First-principles data

- hexagonal V₄SnC₂Se (space group P6̄m2), phosphorus-for-carbon substitution (P(C)), substituted fraction x = 1/8: vdW-DF-C09 density of states within about 0.4 eV of the Fermi energy 0.736 states/eV per atom
- trigonal SrLa₂ (space group P3̄m1): DFT-PBEsol density of states within about 0.2 eV of the Fermi energy 1.569 states/eV per atom, average Fermi velocity 2.038 10⁵ m/s
- monoclinic WPO₅ (space group C2/c), nitrogen-for-oxygen substitution (N(O)) (site 3 of 3), substituted fraction x = 1/20: mBEEF density of states within about 0.4 eV of the Fermi energy 0.360 states/eV per atom
- orthorhombic ordered AlP₀.₂As₀.₂Sb₀.₆ (space group Imm2), (010) surface, 8.4 Å slab: sX-LDA calculated band gap Eg 1.0 eV
- V6Ge2P (space group P31m), neutral V vacancy (13-fold site), 27-atom cell, from the pure elements: DFT (LDA) (remark: doubtful: it includes the strain energy of another functional's geometry) energy of formation 2.5 eV
- monoclinic Bi₃SbSe₃Te₃ (space group Cm), neutral fluorine interstitial (Fᵢ), relative to the pure elements, supercell of 30 atoms: r²SCAN+rVV10 energy of formation -2.1 eV
- orthorhombic Sr₂Ag₃InBi₄ (space group C222), palladium-for-silver substitution (Pd(Ag)) (4-fold site), substituted fraction x = 1/9: SOGGA density of states within about 0.4 eV of the Fermi energy 0.325 states/eV per atom
- perovskite YGaO3 (space group Pnma), Zn substituting for Ga, 1 in 8: r²SCAN+D3(BJ) (remark: doubtful: it includes the strain energy of another functional's geometry) substitution energy 3.2 eV
- CsCl-type cobalt monosilicide: PBEsol+DMFT largest long-lived d-shell local moment in the paramagnetic state 0.259 Bohr magnetons, largest unscreened (instantaneous) d-shell local moment 1.315 Bohr magnetons
- orthorhombic Ti₃Nb₃Si₄ (space group Amm2), neutral silicon monovacancy (V(Si)) (site 3 of 3), relative to the pure elements, supercell of 30 atoms: r²SCAN+D3(BJ)-ATM energy of formation 3.7 eV
- Cu2O (space group Pn-3m), Ge substituting for Cu, 6.25% Ge: optB86b-vdW (remark: doubtful) net spin magnetic moment per cell 0.333 Bohr magnetons, largest atomic spin magnetic moment 0.061 Bohr magnetons
- monoclinic TiVPd₄ (space group C2/m): DFT-r2SCAN average distance between Ti and its 12 nearest neighbours 2.739 Å